Relaxed structures from a DFT study of the reaction N-SiH2Cl* + N → N-SiHCl* + NH (hydrogen abstraction by a radical; following N-H* + SiH2Cl2 → N-SiH2Cl* + HCl; the grafted Si is bonded to one NH of the surface) on β-Si3N4(0001) with 6.0 NH2 and 6.0 NH per nm²

They can include metastable forms, forms that only their symmetry keeps from distorting, and reference structures, such as a clean host or a free molecule. Many lattices were held, and may come from another functional. Learned potentials proposed many of the starting structures, and made any amorphous part.

A slab (1 Cl, 46 H, 70 N and 46 Si atoms, net moment 3 μB), relaxed in r2SCAN+rVV10 with the first 60 atoms held:
163
Lattice="13.1581 0 0 -6.5791 11.3953 0 0 0 25" pbc="T T F"
H 10.907 0.976 6
H 6.859 1.361 6
H 1.971 1.461 6
H 4.328 4.775 6
H 0.28 5.159 6
H 8.55 5.26 6
H -2.251 8.573 6
H 6.859 8.958 6
H 1.971 9.058 6
H 4.546 1.866 6.36
H -0.657 2.727 6.36
H 9.268 3.005 6.359
H -2.033 5.664 6.36
H 5.922 6.525 6.36
H 2.69 6.803 6.359
H 4.546 9.463 6.36
H -0.657 10.323 6.36
H -3.89 10.602 6.359
N 8.772 0 7.197
Si 10.487 0.212 7.197
Si 7.731 1.378 7.197
Si 1.52 2.207 7.197
N -0.203 2.392 7.197
N 4.609 2.426 7.197
N 8.752 2.779 7.197
N 2.193 3.798 7.197
Si 3.908 4.011 7.197
Si 1.152 5.177 7.197
Si 8.099 6.006 7.197
N -1.97 6.225 7.197
N 6.376 6.19 7.197
N 2.173 6.577 7.197
N -4.386 7.597 7.197
Si -2.672 7.809 7.197
Si 7.731 8.975 7.197
Si 1.52 9.804 7.197
N -0.203 9.989 7.197
N 4.609 10.023 7.197
N -4.406 10.375 7.197
N 4.386 0 8.649
N 10.985 1.02 8.649
N 1.97 1.372 8.649
N 6.782 1.406 8.649
Si 5.059 1.591 8.649
Si -1.152 2.42 8.649
Si 9.251 3.586 8.649
N -2.193 3.798 8.649
N 4.406 4.818 8.649
N 0.203 5.205 8.649
N 8.549 5.171 8.649
Si -1.52 5.39 8.649
Si 5.427 6.218 8.649
Si 2.672 7.384 8.649
N 4.386 7.597 8.649
N -2.173 8.617 8.649
N 1.97 8.969 8.649
N 6.782 9.003 8.649
Si 5.059 9.188 8.649
Si -1.152 10.017 8.649
Si -3.908 11.183 8.649
Si 10.492 0.201 10.102
Si 7.737 1.391 10.104
Si 1.505 2.207 10.103
N -0.22 2.391 10.094
N 4.619 2.414 10.094
N 8.76 2.792 10.094
N 2.192 3.799 10.131
Si 3.914 3.998 10.102
Si 1.158 5.188 10.102
Si 8.086 6.007 10.102
N -1.963 6.212 10.094
N 6.361 6.19 10.094
N 2.182 6.59 10.093
N -4.386 7.598 10.131
Si -2.665 7.798 10.103
Si 7.739 8.988 10.101
Si 1.504 9.804 10.1
N -0.22 9.988 10.094
N 4.616 10.01 10.094
N -4.401 10.39 10.094
N 2.192 11.394 10.134
N 4.383 0.002 11.641
N 10.989 1.001 11.556
N 1.948 1.377 11.557
N 6.797 1.421 11.557
Si 5.077 1.587 11.556
Si -1.165 2.409 11.556
Si 9.245 3.602 11.556
N -2.195 3.799 11.645
N 4.41 4.803 11.554
N 0.215 5.223 11.555
N 8.532 5.175 11.555
Si -1.507 5.386 11.556
Si 5.419 6.205 11.556
Si 2.672 7.398 11.551
N 4.388 7.598 11.648
N -2.169 8.6 11.556
N 1.95 8.97 11.556
N 6.795 9.018 11.556
Si 5.077 9.185 11.553
Si -1.169 10.007 11.553
Si -3.915 11.2 11.556
N -0.157 2.426 12.935
N 4.561 2.452 12.936
N 8.751 2.725 12.936
N 6.425 6.219 12.936
N -2.017 6.254 12.936
N 2.192 6.512 12.939
N -0.162 10.026 12.931
N 4.555 10.052 12.933
N -4.405 10.323 12.938
Si 10.475 0.234 13.023
Si 7.717 1.369 13.03
Si 1.535 2.207 13.022
Si 3.898 4.021 13.016
Si 1.142 5.155 13.017
Si 8.12 6.007 13.02
Si -2.679 7.827 13.024
Si 7.726 8.96 13.018
Si 1.527 9.821 13.005
N 8.77 0 13.195
N 2.193 3.797 13.18
N -4.386 7.598 13.182
H 4.145 1.818 13.62
H 9.502 2.69 13.626
H -0.497 3.106 13.617
H -2.427 5.621 13.624
H 2.984 6.397 13.578
H 6.087 6.897 13.62
H 4.182 9.411 13.629
H -3.647 10.278 13.62
H -0.509 10.692 13.622
H 1.822 7.908 14.231
N 10.918 1.143 14.418
N 6.719 1.298 14.424
N 2.097 1.374 14.427
N 4.334 4.939 14.415
N 0.143 5.101 14.422
N 8.68 5.175 14.425
N -2.247 8.731 14.425
N 1.993 8.905 14.404
N 6.715 8.893 14.422
H 5.316 5.14 14.549
H 6.062 9.656 14.548
H 1.786 0.422 14.565
H 11.893 1.369 14.559
H 6.038 2.023 14.591
H 8.362 4.226 14.572
H -0.522 5.85 14.559
H -1.275 8.951 14.595
H 7.12 0.934 15.277
H 10.468 0.859 15.277
H 2.048 1.905 15.287
H 3.899 4.627 15.273
H 0.626 4.869 15.28
H 8.646 5.715 15.28
H -2.714 8.46 15.28
H 7.211 8.695 15.282
Si 2.136 9.359 16.021
H 3.032 10.521 16.196
N 6.23 11.204 16.603
H 2.592 8.213 16.834
Cl 0.34 9.975 16.883

A slab (1 Cl, 46 H, 70 N and 46 Si atoms, net moment 3 μB), relaxed in r2SCAN+rVV10 with the first 60 atoms held:
163
Lattice="13.1581 0 0 -6.5791 11.3953 0 0 0 25" pbc="T T F"
H 10.907 0.976 6
H 6.859 1.361 6
H 1.971 1.461 6
H 4.328 4.775 6
H 0.28 5.159 6
H 8.55 5.26 6
H -2.251 8.573 6
H 6.859 8.958 6
H 1.971 9.058 6
H 4.546 1.866 6.36
H -0.657 2.727 6.36
H 9.268 3.005 6.359
H -2.033 5.664 6.36
H 5.922 6.525 6.36
H 2.69 6.803 6.359
H 4.546 9.463 6.36
H -0.657 10.323 6.36
H -3.89 10.602 6.359
N 8.772 0 7.197
Si 10.487 0.212 7.197
Si 7.731 1.378 7.197
Si 1.52 2.207 7.197
N -0.203 2.392 7.197
N 4.609 2.426 7.197
N 8.752 2.779 7.197
N 2.193 3.798 7.197
Si 3.908 4.011 7.197
Si 1.152 5.177 7.197
Si 8.099 6.006 7.197
N -1.97 6.225 7.197
N 6.376 6.19 7.197
N 2.173 6.577 7.197
N -4.386 7.597 7.197
Si -2.672 7.809 7.197
Si 7.731 8.975 7.197
Si 1.52 9.804 7.197
N -0.203 9.989 7.197
N 4.609 10.023 7.197
N -4.406 10.375 7.197
N 4.386 0 8.649
N 10.985 1.02 8.649
N 1.97 1.372 8.649
N 6.782 1.406 8.649
Si 5.059 1.591 8.649
Si -1.152 2.42 8.649
Si 9.251 3.586 8.649
N -2.193 3.798 8.649
N 4.406 4.818 8.649
N 0.203 5.205 8.649
N 8.549 5.171 8.649
Si -1.52 5.39 8.649
Si 5.427 6.218 8.649
Si 2.672 7.384 8.649
N 4.386 7.597 8.649
N -2.173 8.617 8.649
N 1.97 8.969 8.649
N 6.782 9.003 8.649
Si 5.059 9.188 8.649
Si -1.152 10.017 8.649
Si -3.908 11.183 8.649
Si 10.49 0.202 10.102
Si 7.737 1.39 10.103
Si 1.504 2.208 10.103
N -0.221 2.39 10.096
N 4.619 2.414 10.094
N 8.759 2.791 10.093
N 2.192 3.799 10.129
Si 3.913 3.998 10.101
Si 1.158 5.188 10.102
Si 8.086 6.006 10.102
N -1.962 6.211 10.094
N 6.36 6.19 10.094
N 2.182 6.59 10.095
N -4.384 7.596 10.128
Si -2.664 7.796 10.102
Si 7.741 8.986 10.099
Si 1.503 9.803 10.101
N -0.22 9.987 10.094
N 4.616 10.011 10.095
N -4.4 10.39 10.094
N 2.191 11.393 10.134
N 4.382 0.002 11.642
N 10.981 1.004 11.557
N 1.95 1.378 11.556
N 6.796 1.418 11.556
Si 5.076 1.587 11.556
Si -1.166 2.406 11.558
Si 9.244 3.6 11.555
N 10.963 3.797 11.647
N 4.409 4.804 11.554
N 0.215 5.222 11.556
N 8.531 5.174 11.554
Si -1.507 5.384 11.556
Si 5.419 6.206 11.556
Si 2.672 7.399 11.554
N -2.169 8.599 11.555
N 1.948 8.97 11.56
N 6.798 9.008 11.551
Si 5.082 9.186 11.551
Si -1.17 10.007 11.553
Si -3.916 11.201 11.556
N 4.389 7.6 11.652
N -0.16 2.413 12.938
N 4.562 2.452 12.936
N 8.747 2.723 12.934
N 6.425 6.218 12.937
N -2.016 6.253 12.935
N 2.191 6.514 12.944
N -0.164 10.026 12.931
N 4.582 10.068 12.928
N -4.412 10.324 12.934
Si 10.476 0.235 13.027
Si 7.714 1.364 13.028
Si 1.534 2.203 13.024
Si 3.896 4.02 13.014
Si 1.14 5.153 13.019
Si 8.12 6.004 13.02
Si -2.679 7.826 13.022
Si 7.728 8.957 13.012
Si 1.523 9.82 13.01
N 2.192 3.796 13.176
N -4.385 7.594 13.179
N 2.193 11.392 13.194
H 4.15 1.819 13.622
H 9.496 2.696 13.626
H -0.507 3.077 13.632
H -2.425 5.62 13.624
H 2.988 6.386 13.574
H 6.084 6.894 13.621
H -3.669 10.302 13.634
H -0.508 10.694 13.623
H 4.324 9.436 13.68
H 1.825 7.895 14.236
N 10.899 1.127 14.438
N 6.716 1.288 14.421
N 2.101 1.379 14.432
N 4.328 4.941 14.413
N 0.141 5.099 14.423
N 8.679 5.173 14.425
N -2.242 8.726 14.426
N 1.942 8.901 14.425
N 6.722 8.894 14.424
H 1.74 0.45 14.605
H 11.863 1.346 14.644
H 6.045 2.021 14.593
H 8.357 4.227 14.575
H 5.309 5.143 14.552
H -0.52 5.852 14.558
H -1.266 8.934 14.586
H 6.171 9.728 14.59
H 7.141 0.937 15.269
H 10.353 0.951 15.271
H 2.054 1.934 15.278
H 3.889 4.633 15.272
H 0.627 4.874 15.281
H 8.644 5.715 15.279
H -2.706 8.444 15.279
H 7.247 8.67 15.262
Si 2.615 9.294 15.921
H 5.01 10.504 16.45
N 5.914 11.03 16.557
H 2.662 8.074 16.774
Cl 1.529 10.712 17.002

A slab (1 Cl, 45 H, 69 N and 46 Si atoms, net moment 1 μB), relaxed in r2SCAN+rVV10 with the first 60 atoms held:
161
Lattice="13.1581 0 0 -6.5791 11.3953 0 0 0 25" pbc="T T F"
H 10.907 0.976 6
H 6.859 1.361 6
H 1.971 1.461 6
H 4.328 4.775 6
H 0.28 5.159 6
H 8.55 5.26 6
H -2.251 8.573 6
H 6.859 8.958 6
H 1.971 9.058 6
H 4.546 1.866 6.36
H -0.657 2.727 6.36
H 9.269 3.005 6.359
H -2.033 5.664 6.36
H 5.922 6.525 6.36
H 2.689 6.803 6.359
H 4.546 9.463 6.36
H -0.657 10.323 6.36
H -3.89 10.602 6.359
N 8.772 0 7.197
Si 10.487 0.212 7.197
Si 7.731 1.379 7.197
Si 1.52 2.207 7.197
N -0.203 2.392 7.197
N 4.609 2.426 7.197
N 8.752 2.779 7.197
N 2.193 3.798 7.197
Si 3.908 4.011 7.197
Si 1.152 5.177 7.197
Si 8.099 6.006 7.197
N -1.97 6.225 7.197
N 6.376 6.191 7.197
N 2.173 6.577 7.197
N -4.386 7.597 7.197
Si -2.672 7.809 7.197
Si 7.731 8.975 7.197
Si 1.52 9.804 7.197
N -0.203 9.989 7.197
N 4.609 10.023 7.197
N -4.406 10.375 7.197
N 4.386 0 8.649
N 10.985 1.02 8.649
N 1.97 1.372 8.649
N 6.783 1.406 8.649
Si 5.059 1.591 8.649
Si -1.152 2.42 8.649
Si 9.251 3.586 8.649
N -2.193 3.799 8.649
N 4.406 4.818 8.649
N 0.203 5.205 8.649
N 8.549 5.171 8.649
Si -1.52 5.389 8.649
Si 5.427 6.218 8.649
Si 2.672 7.384 8.649
N 4.386 7.597 8.649
N -2.173 8.617 8.649
N 1.97 8.969 8.649
N 6.782 9.003 8.649
Si 5.059 9.188 8.649
Si -1.152 10.017 8.649
Si -3.908 11.183 8.649
N 8.772 -0.001 10.136
Si 10.493 0.201 10.102
Si 7.738 1.391 10.104
Si 1.505 2.208 10.102
N -0.22 2.391 10.094
N 4.62 2.414 10.095
N 8.759 2.792 10.094
N 2.193 3.799 10.131
Si 3.914 3.999 10.102
Si 1.158 5.188 10.102
Si 8.086 6.006 10.102
N -1.962 6.211 10.094
N 6.361 6.19 10.093
N 2.182 6.59 10.094
N -4.386 7.597 10.131
Si -2.665 7.797 10.101
Si 7.739 8.988 10.101
Si 1.505 9.805 10.097
N -0.219 9.989 10.093
N 4.617 10.011 10.095
N -4.399 10.39 10.094
N 1.953 8.97 11.55
N 4.385 0.003 11.645
N 10.99 1.002 11.557
N 1.952 1.378 11.556
N 6.798 1.417 11.559
Si 5.078 1.589 11.558
Si -1.163 2.41 11.557
Si 9.244 3.601 11.557
N 10.964 3.798 11.647
N 4.411 4.803 11.555
N 0.215 5.222 11.557
N 8.531 5.175 11.556
Si -1.506 5.386 11.556
Si 5.419 6.205 11.555
Si 2.673 7.397 11.553
N 4.389 7.598 11.648
N -2.169 8.601 11.554
N 6.796 9.018 11.556
Si 5.078 9.185 11.553
Si -1.169 10.007 11.551
Si -3.914 11.201 11.556
N -0.154 2.428 12.935
N 4.569 2.456 12.939
N 8.75 2.724 12.938
N 6.424 6.22 12.936
N -2.019 6.253 12.935
N 2.185 6.521 12.941
N -0.159 10.021 12.927
N 4.561 10.054 12.933
N -4.405 10.324 12.938
Si 10.48 0.235 13.025
Si 7.718 1.366 13.03
Si 1.54 2.212 13.019
Si 3.901 4.026 13.02
Si 1.144 5.16 13.02
Si 8.118 6.008 13.02
Si -2.682 7.826 13.019
Si 7.724 8.962 13.02
Si 1.53 9.816 12.996
N 2.196 3.802 13.179
N -4.387 7.598 13.182
N 2.195 11.393 13.201
H 4.155 1.823 13.625
H 9.504 2.684 13.625
H -0.491 3.11 13.617
H -2.436 5.62 13.62
H 2.969 6.425 13.593
H 6.081 6.896 13.62
H 4.228 9.416 13.65
H -3.647 10.278 13.62
H -0.5 10.694 13.616
H 1.768 7.937 14.342
N 10.922 1.148 14.417
N 6.724 1.278 14.431
N 2.105 1.381 14.423
N 4.333 4.942 14.417
N 0.144 5.102 14.425
N 8.679 5.176 14.425
N -2.243 8.73 14.423
N 1.992 8.931 14.416
N 6.721 8.895 14.427
H 11.9 1.372 14.537
H -0.529 5.848 14.545
H 1.797 0.428 14.558
H 6.055 2.011 14.614
H 8.366 4.225 14.566
H 5.311 5.15 14.565
H -1.264 8.93 14.572
H 6.096 9.672 14.595
H 10.5 0.843 15.283
H 7.167 0.935 15.274
H 2.049 1.915 15.28
H 3.876 4.665 15.276
H 0.644 4.922 15.286
H 8.636 5.712 15.281
H -2.689 8.421 15.277
H 7.212 8.638 15.274
Si 2.129 9.602 15.973
H 3.456 10.262 16.193
Cl 2.045 8.036 17.333

A slab (1 Cl, 45 H, 69 N and 46 Si atoms, net moment 1 μB), relaxed in r2SCAN+rVV10 with the first 60 atoms held:
161
Lattice="13.1581 0 0 -6.5791 11.3953 0 0 0 25" pbc="T T F"
H 10.907 0.976 6
H 6.859 1.361 6
H 1.971 1.461 6
H 4.328 4.775 6
H 0.28 5.159 6
H 8.55 5.26 6
H -2.251 8.573 6
H 6.859 8.958 6
H 1.971 9.058 6
H 4.546 1.866 6.36
H -0.657 2.727 6.36
H 9.268 3.005 6.359
H -2.033 5.664 6.36
H 5.922 6.525 6.36
H 2.69 6.803 6.359
H 4.546 9.463 6.36
H -0.657 10.323 6.36
H -3.89 10.602 6.359
N 8.772 0 7.197
Si 10.487 0.212 7.197
Si 7.731 1.378 7.197
Si 1.52 2.207 7.197
N -0.203 2.392 7.197
N 4.609 2.426 7.197
N 8.752 2.779 7.197
N 2.193 3.798 7.197
Si 3.908 4.011 7.197
Si 1.152 5.177 7.197
Si 8.099 6.006 7.197
N -1.97 6.225 7.197
N 6.376 6.19 7.197
N 2.173 6.577 7.197
N -4.386 7.597 7.197
Si -2.672 7.809 7.197
Si 7.731 8.975 7.197
Si 1.52 9.804 7.197
N -0.203 9.989 7.197
N 4.609 10.023 7.197
N -4.406 10.375 7.197
N 4.386 0 8.649
N 10.985 1.02 8.649
N 1.97 1.372 8.649
N 6.782 1.406 8.649
Si 5.059 1.591 8.649
Si -1.152 2.42 8.649
Si 9.251 3.586 8.649
N -2.193 3.798 8.649
N 4.406 4.818 8.649
N 0.203 5.205 8.649
N 8.549 5.171 8.649
Si -1.52 5.39 8.649
Si 5.427 6.218 8.649
Si 2.672 7.384 8.649
N 4.386 7.597 8.649
N -2.173 8.617 8.649
N 1.97 8.969 8.649
N 6.782 9.003 8.649
Si 5.059 9.188 8.649
Si -1.152 10.017 8.649
Si -3.908 11.183 8.649
Si 10.492 0.202 10.103
Si 7.738 1.391 10.103
Si 1.504 2.208 10.102
N -0.22 2.391 10.095
N 4.619 2.414 10.094
N 8.76 2.791 10.094
N 2.192 3.799 10.132
Si 3.913 3.998 10.101
Si 1.158 5.189 10.102
Si 8.087 6.006 10.102
N -1.961 6.212 10.094
N 6.361 6.19 10.094
N 2.183 6.59 10.095
N -4.385 7.597 10.131
Si -2.664 7.798 10.103
Si 7.74 8.987 10.1
Si 1.504 9.803 10.101
N -0.22 9.988 10.094
N 4.617 10.011 10.095
N -4.4 10.39 10.094
N 2.192 11.393 10.135
N 4.383 0.003 11.642
N 10.986 1.003 11.558
N 1.949 1.377 11.556
N 6.797 1.42 11.556
Si 5.078 1.587 11.555
Si -1.165 2.408 11.557
Si 9.246 3.6 11.556
N -2.193 3.799 11.646
N 4.409 4.804 11.554
N 0.216 5.225 11.557
N 8.532 5.174 11.555
Si -1.506 5.386 11.556
Si 5.42 6.206 11.555
Si 2.673 7.399 11.552
N 4.39 7.599 11.649
N -2.168 8.6 11.557
N 1.947 8.969 11.559
N 6.798 9.014 11.555
Si 5.081 9.186 11.552
Si -1.169 10.008 11.553
Si -3.914 11.201 11.556
N -0.158 2.423 12.937
N 4.561 2.453 12.934
N 8.754 2.723 12.935
N 6.425 6.22 12.936
N -2.018 6.251 12.937
N 2.196 6.515 12.944
N -0.163 10.031 12.931
N 4.57 10.06 12.928
N -4.404 10.324 12.938
Si 10.477 0.234 13.027
Si 7.717 1.368 13.029
Si 1.536 2.209 13.02
Si 3.898 4.021 13.014
Si 1.143 5.158 13.019
Si 8.12 6.006 13.02
Si -2.678 7.826 13.023
Si 7.727 8.961 13.018
Si 1.524 9.821 13.009
N 2.193 3.8 13.18
N -4.385 7.597 13.184
N 2.192 11.394 13.197
H 4.153 1.819 13.622
H 9.505 2.684 13.626
H -0.501 3.097 13.624
H -2.436 5.618 13.62
H 2.998 6.382 13.569
H 6.084 6.898 13.619
H -3.644 10.276 13.619
H -0.503 10.708 13.617
H 4.276 9.426 13.663
H 1.863 7.896 14.233
N 10.913 1.131 14.432
N 6.714 1.299 14.419
N 2.101 1.379 14.424
N 4.334 4.939 14.414
N 0.144 5.104 14.424
N 8.679 5.173 14.424
N -2.233 8.73 14.424
N 1.957 8.904 14.417
N 6.728 8.896 14.431
H 5.316 5.142 14.546
H -0.527 5.85 14.548
H 1.797 0.424 14.558
H 11.892 1.341 14.572
H 6.05 2.041 14.582
H 8.369 4.222 14.566
H -1.254 8.945 14.561
H 6.124 9.687 14.615
H 10.473 0.813 15.287
H 7.141 0.962 15.271
H 2.043 1.911 15.283
H 3.903 4.624 15.274
H 0.639 4.906 15.284
H 8.64 5.708 15.282
H -2.666 8.427 15.287
H 7.237 8.635 15.267
Si 2.531 9.343 15.943
H 2.661 8.114 16.777
Cl 1.242 10.606 17.003
